Computed values

Within r²SCAN, a Ga atom (bonded to 4 O; 3.26 Å from the defect) at interstitial H (charge +1; as a hydroxyl; nearest metals In at 2.3 Å, Zn at 2.4 Å, Zn at 2.4 Å, Ga at 2.7 Å and In at 2.8 Å) in a-InGaZnO4 (cooling rate 3 K/ps) (remark: such values missed their lab check; a learned potential made the glass; includes a lasting rearrangement of the glass) is found to have a NQCC C_Q for Ga-71 of 20.5 MHz and an asymmetry parameter η of the electric field gradient tensor of 0.66.